At the MACE-MPA-0 (machine-learned potential) level, SrSn₂As₂ (strontium tin arsenide) (No. 166) ((0001) in-plane biaxial strain of +0.8%) shows a strain energy per atom of 0.745 meV/atom and an average in-plane normal stress (+ tensile, − compressive) of 0.527 GPa.
At the rigid-ion Morse (force field) level, Ba₂SrTi₃O₉ (barium strontium titanium oxide) (No. 65) ((001) in-plane biaxial strain of +1%) shows a strain energy per atom of 1.674 meV/atom and an average in-plane normal stress (+ tensile, − compressive) of 2.105 GPa.
According to MACE-MPA-0 (machine-learned potential), α-tin(II) pyrophosphate ((001) in-plane biaxial strain of -1.5%) has a strain energy per atom of 1.479 meV/atom and an average in-plane normal stress (+ tensile, − compressive) of -0.972 GPa.
At the SevenNet-l3i5 (machine-learned potential) level, MgZnF4 (Cmmm) (+3% shear strain between [010] and [001]) shows a strain energy per atom of 1.393 meV/atom and a tangential stress of 1.265 GPa.
At the PET-OMat-S (machine-learned potential) level, WO₃ (tungsten(VI) oxide) (No. 221) (+2.4% biaxial strain parallel to (001), zero out-of-plane strain) shows a strain energy per atom of 30.15 meV/atom and an average in-plane normal stress (+ tensile, − compressive) of 13.10 GPa.
According to PET-OMat-S (machine-learned potential), Co2GeS2Se (P21) (+1.2% biaxial strain in the (010) plane) has a strain energy per atom of 3.895 meV/atom and an average in-plane normal stress (+ tensile, − compressive) of 3.482 GPa.
At the MACE-MPA-0 (machine-learned potential) level, intermetallic NiPt₃Pd₂Au₂ (No. 42) (+2.25% biaxial strain parallel to (010), zero out-of-plane strain) shows a strain energy per atom of 18.71 meV/atom and an average in-plane normal stress (+ tensile, − compressive) of 7.844 GPa.
According to rev-vdW-DF2, Pb5Ge3O8 (Cm) (-2% biaxial strain in the (010) plane) has a strain energy per atom of 2.924 meV/atom and an average in-plane normal stress (+ tensile, − compressive) of -1.310 GPa.
At the GFN1-xTB (tight binding) level, Al₄SbP₃ (No. 215) (+2% [001] uniaxial strain, lateral dimensions fixed) shows a strain energy per atom of 2.746 meV/atom and a uniaxial normal stress (compression negative) of 1.967 GPa.
According to PBE, NaSrIn₃P₄ (sodium strontium indium phosphide) (No. 215) (+3% biaxial strain parallel to (001), zero out-of-plane strain) has a strain energy per atom of 14.52 meV/atom and an average in-plane normal stress (+ tensile, − compressive) of 2.562 GPa.
According to LDA, a sheet of Pb2SSe (+0.5% biaxial strain in its plane) has a strain energy per atom of 0.576 meV/atom and a mean in-plane 2D stress (positive = tensile) of 0.449 N/m.
According to r2SCAN, Pb₃SSe₂ (No. 12) ((001) in-plane biaxial strain of +3.6%) has a strain energy per atom of 16.50 meV/atom and an average in-plane normal stress (+ tensile, − compressive) of 2.516 GPa.
According to Stillinger-Weber (force field), Cd₄HgS₅ (cadmium mercury sulfide) (No. 44) ((001) in-plane biaxial strain of +2%) has a strain energy per atom of 6.708 meV/atom and an average in-plane normal stress (+ tensile, − compressive) of 2.114 GPa.
At the PBE+D3 level, w-BN (P63mc) (-3% uniaxial strain along [11-20]) shows a strain energy per atom of 16.23 meV/atom and a uniaxial normal stress (compression negative) of -29.99 GPa.
According to LDA, Al2AsSb (R3m) (+2.4% biaxial strain in the (10-10) plane) has a strain energy per atom of 11.40 meV/atom and an average in-plane normal stress (+ tensile, − compressive) of 2.931 GPa.
According to PBE+D3(BJ), HfSnSe₄ (hafnium tin selenide) (No. 12) ((100) in-plane biaxial strain of +2.4%) has a strain energy per atom of 10.38 meV/atom and an average in-plane normal stress (+ tensile, − compressive) of 2.707 GPa.